orthorhombic manganese(II) tellurite (space group No. 62) by r²SCAN with spin-orbit coupling -> canting angle 0.78 deg, weak ferromagnetic moment per magnetic atom 0.066 Bohr magnetons
tetragonal AgF$_4$Mo (space group No. 109) by r²SCAN+U with spin-orbit coupling -> canting angle 0.45 deg, weak ferromagnetic moment per magnetic atom 0.018 Bohr magnetons